1. ZrAuZn₂ [F-43m], (110) surface plane, 11.4 Å film: DFT-PBEsol D(E) averaged from about 0.2 eV below to about 0.2 eV above EF 0.388 states/eV per atom
2. HfSnS₄ [C2/c], 2D sheet, 2 layers: WC EA 5.8 eV